Computed values

Task: estimate the r2SCAN meta-GGA result for PdBe3 (P63/mmc).
Answer: atomic volume 9.7 Å^3/atom